When a surface O atom (bonded to Si, and to Mo of the adsorbate; 0.4 Å below the adsorbate-free surface's top heavy atom) beside the adsorbed product of the step O-H* + O-MoCl4* → (O)2MoCl3* + HCl (earlier: MoCl5 binds at O-H and loses Cl as HCl) on amorphous SiO2 surface at a coverage of 4.1 OH per nm² (coverage 0.69 × 10¹⁴ cm⁻²) is calculated with HSE06 ΔSCF on r2SCAN+rVV10 geometries (remark: its lab check passed, but had no case like this; one small patch, and a learned potential made the glass; the surface is metastable, as it has a lower form; the product may have lower forms), the O 1s binding energy (referenced to the vacuum level of the adsorbate-free surface, calibrated to one measured line) is 538.01 eV and the O 1s relative binding energy (substrate line set to zero) is -0.16 eV.

When a Zn atom (with a share of the trapped electrons; neighbours O at 2.01, 2.05, 2.06 and 2.29 Å; nearest metal Zn at 2.63 Å; 1.67 Å from the defect) at an O vacancy with one H 2.5 Å away (charge -1; as H on metal; the missing O was bonded to 1 In and 3 Zn; the metals nearest to the vacant site are Zn at 1.5 Å, Zn at 1.7 Å, In at 2.1 Å, Zn at 2.1 Å and Zn at 3.1 Å) in amorphous ternary oxide containing indium and zinc in a mole ratio of 1 to 3 is calculated with r2SCAN (remark: not checked against measurements; a learned potential made the glass; it may ionize in a larger cell; metals trap two of the electrons, and in HSE06 such forms are almost never as stable as charge +1; without the cell's charged background, about 0.2 eV higher per unit of positive charge; with the core hole its sign may differ), the initial-state zinc 1s core-electron binding energy minus its mean value in the film without defects is 0.71 eV and the initial-state zinc 1s core-electron binding energy minus that of the same atom without the defect is 1.13 eV.

We ran HSE06 on a Hf atom (bonded to 5 O at 1.89 to 2.20 Å; 2.8 Å into the amorphous HfO2 from the SiO2/HfO2 interface nearest the channel's lower face) in a stack of HfO2/SiO2 (IL)/Si(001) (remark: one small model of the interface) and found that its Hf IAO charge (ground state) is 1.59 e.

We ran r2SCAN on an O atom (bonded to 2 In and 1 Ga; to 3 In and 1 Ga without the defect; 3.26 Å from the defect) at an O vacancy holding one H (charge -1; as H on metal; the missing O was bonded to 4 In; nearest metals In at 2.0 Å, In at 2.2 Å, In at 2.4 Å, In at 2.6 Å and Ga at 3.4 Å) in amorphous ternary oxide containing indium and gallium in a mole ratio of 2 to 1 (remark: such values missed their lab check; a learned potential made the glass; it may ionize in a larger cell; metals trap two of the electrons, and in HSE06 such forms are almost never as stable as charge +1; includes a lasting rearrangement of the glass) and found that its ¹⁷O C_Q is 5.02 MHz and its EFG asymmetry parameter η is 0.40.

We ran harmonic transition-state theory on RPBE//rev-vdW-DF2 on CH3CH2I* → CH2CH2I* + H* on Ir(111) already carrying 2.9 × 10¹⁴ CH2CHCH2/cm² (slab area 1.03 × 10⁻¹⁴ cm² per cell) (remark: the layer rearranges into a higher form than its reference, and a lower one may exist; further bonds break past the saddle) and found that its log10 of the reverse rate coefficient in s⁻¹ per surface site at 300 °C, for unit coverages of the reacting species is 13.1.

We ran r2SCAN+rVV10 on the etch step HCl(g) → Cl (on 2 La) + H (on 1 OH) (HCl splitting its H-Cl bond, starting over La and O) on hydroxylated hexagonal La2O3(0001), with 10.0 OH per nm² (1.20 nm² cell) (remark: not checked against measurements; other bonds change too; the surface has many forms, and lower ones may exist; the surface is metastable, as it has a lower form) and found that its energy change for the same dissociation from isolated reactants to the lowest-energy product found, in any bonding arrangement is -2.24 eV.

When AlHI2(ads) on NiAl(100) with Al termination is calculated with detailed balance with unit sticking on rev-vdW-DF2 (remark: this method missed its lab check on binding energies), the common logarithm of the desorption rate coefficient k_des in s⁻¹ at 200 °C is -13.2, the common logarithm of the desorption rate coefficient k_des in s⁻¹ at 300 °C is -8.0 and the common logarithm of the desorption rate coefficient k_des in s⁻¹ at 400 °C is -4.3.

When the surface reaction Al(CH3)2Cl(ads) → Al(CH3)Cl(ads) + CH3(ads) on Al/Sc-terminated Al3Sc(111) with preadsorbed Sc at a coverage of 10.3 nm⁻² (slab area 1.16 × 10⁻¹⁴ cm² per cell) is calculated with r2SCAN+rVV10//rev-vdW-DF2 (remark: the same calculation in rev-vdW-DF2 missed its lab check on clean surfaces' barriers; the surface itself rearranges; may include the slab's own magnetism; the program warned about an electronic state; an adsorbed state may be short-lived; it may split as it lands; the barrier may be too high, as the path starts above the reactants' lowest state), the forward activation barrier from the adsorbed reactant is 0.77 eV.